When Si substituted on the Co site in the B20 CoSi(001)/O-terminated low-quartz SiO2(0001) coincidence interface (antisite coverage of 1 per 1.54 nm², lattice matching 8:7 (surface cells), θ = 0°, ε(SiO2) = 2.9%, 1.8%) is calculated with r²SCAN (remark: not checked against measurements; an idealized interface, with no sites tried inside the SiO2; the partner has distorted; the host has moments that may be an artifact; the interface was relaxed in a higher electronic state), the lowest segregation energy, referenced to a substitutional site in bulk CoSi (negative values favour segregation) is -3.49 eV.
When an Au–B defect pair (Au_Si–B_Si) in diamond cubic Si in Fd-3m, #227 (charge +1, spin 1/2, about C3v symmetry, nucleus: Au with 1 B at 2.23 Å and 3 Si at 2.51 Å, part of the defect, 2.23 Å from the atom with the most spin) is calculated with HSE06 (remark: transition-metal guests' couplings missed their lab check; sensitive to the k-mesh), the A(¹⁹⁷Au) principal value (smallest in magnitude) is 76.0 MHz, the intermediate-magnitude principal value of the ¹⁹⁷Au hyperfine tensor is 76.0 MHz, the largest-magnitude principal value of the ¹⁹⁷Au hyperfine tensor is 127 MHz and the core-polarization part of the isotropic ¹⁹⁷Au hyperfine coupling is 2.16 MHz.
When the gas-phase ion-pair formation e⁻ + Rh(Me-amd)(cod) → Rh(Me-amd)⁻ + cod⁺ + e⁻ (Me-amd: N,N'-dimethylacetamidinato, cod: 1,5-cyclooctadiene) is calculated with r2SCAN-D4//ωB97X-D3(BJ) (remark: not checked against measurements; a ground state's spin is unsure), the thermochemical onset at 0 K is 11.88 eV.
When CO2(ads) → CO(ads) + O(ads) on tetragonal MoSi2(112) (Si termination, O precoverage 7.3 nm⁻²) (1.24 nm² of surface per periodic cell) is calculated with RPBE//rev-vdW-DF2 (remark: not checked against measurements; the surface itself rearranges; the layer rearranges into a lower form than its reference; the layer has a lower arrangement that the search missed; may include a further rebuilding of the surface), the reaction energy with each species adsorbed separately is -0.78 eV.
When a Cu substitutional on Ga (Cu_Ga) in CuAu-I ordered GaInAs2 in P-4m2, #115 (In and Ga in alternate (001) planes (the real alloy is mostly random), charge -2, atom: As with 1 Cu at 2.39 Å, 1 Ga at 2.44 Å and 2 In at 2.59 Å, 2.4 Å from the defect) is calculated with r²SCAN, the ground-state partial charge on arsenic from Bader analysis is -0.62 e and the Δq_Bader(As) relative to the pristine bulk is 0.07 e.
We ran r2SCAN+rVV10 on Ir3 cluster on Al(111) (putative global minimum, including any reaction with the surface) (remark: this method missed its lab check; may include a change of the surface itself; it reacts with the surface, and a lower structure may well be missing) and found that its island binding energy per atom with respect to well-separated adatoms (> 0 if bound) is 1.91 eV, its E/atom above the bulk metal is -1.05 eV and its average binding energy per atom of the supported cluster, free-atom reference (positive = bound) is 8.62 eV.
When the reaction N-H* + HfCl4 → N-HfCl3* + HCl at a full inhibitor layer of butyltrihydroxysilane (bound by Si(nBu)(OH)3 + NH2* → SiC4H11O3* + NH3; 3.4 per nm²), less one molecule per cell, on amorphous Si3N4 with 4.3 NH2 and 4.3 NH per 100 Å² of surface (1.16 nm² supercell, gas pressure 10 Pa) is calculated with transition-state theory on r2SCAN+rVV10 (remark: not checked against measurements; an unconfirmed saddle; its edge-sharing tetrahedra may be unusually reactive; one patch of a glass that a learned potential made; the reference layer relaxed to a lower form; the slab has a lower form; with estimated vibrations), the log₁₀ of the Arrhenius prefactor for the surface reaction starting from the adsorbed state, in s⁻¹, at 250 °C is 13.1 and the common logarithm of the forward reaction rate coefficient (per second, from the adsorbed state) at 250 °C is -3.8.
When an In atom (with a share of the trapped electrons; neighbours O at 2.10, 2.12, 2.32 and 2.40 Å; nearest metal In at 2.77 Å; 2.47 Å from the defect) at interstitial H (charge -1; as a hydroxyl; nearest metals In at 2.5 Å, In at 2.7 Å, Ga at 2.8 Å, In at 2.8 Å and In at 2.9 Å) in amorphous phase of In-Ga-Zn-O with 2:2:1 cation stoichiometry is calculated with HSE06 on r2SCAN geometries (remark: such values missed their lab check, which had only other elements; a learned potential made the glass; metals trap two of the electrons, and in HSE06 such forms are almost never as stable as charge +1; the sign means little, as η is near 1), the nuclear quadrupole interaction constant C_Q(¹¹⁵In) is -247 MHz and the quadrupole asymmetry parameter η is 0.99.
When the band of the O-H stretch of weakly hydrogen-bonded OH bonded to Si (one mode per cell) at the reacting site after the step O-H* + SiMe2(NMe2)2 → O-SiMe(NMe2)2* + CH4 on α-cristobalite SiO2(101) surface with 4.9 single silanol groups per nm² (cell covering 1.6 square nanometres) is calculated with GGA-PBEsol (remark: not checked against measurements; the product may have lower forms), the IR band intensity per simulation cell (electric field along the surface normal) is 6.8 km/mol.
When the etch step (*Ge)3GeF + HCl(g) → (*Ge)2GeClF + *GeH (HCl breaking the Ge-Ge back bond) on H-terminated Ge(111) (one H per surface Ge atom) (computational cell spanning 1.25 nm² in the surface plane) is calculated with HSE06-D3(BJ)//r2SCAN+rVV10 (remark: r2SCAN+rVV10 missed its lab check on barriers), the activation energy from the adsorbed state is 1.99 eV, the transition-state energy relative to the separated reactants is 1.64 eV and the reverse barrier is 1.44 eV.
When pseudomorphic ruthenium on rhenium (0001) (θ = 3 ML) is calculated with r2SCAN+rVV10, the WF is 5.08 eV, the shortest distance between the first layer and substrate Re atoms is 2.67 Å, the Bader charge per atom in the first layer is -0.10 e, the abs(ms) per atom in the topmost layer, Hirshfeld partitioning is 0.00 μB and the d-band center (εd) of the topmost layer relative to EF is -1.56 eV.
When the gas-phase dissociative electron attachment e⁻ + HfCl3(NC4H8) → HfCl2(NC4H8)⁻ + Cl (ligand: pyrrolidino) is calculated with B2GP-PLYP-D3(BJ)//ωB97X-D3(BJ) (remark: not checked against measurements), the thermochemical onset at 0 K is 4.51 eV.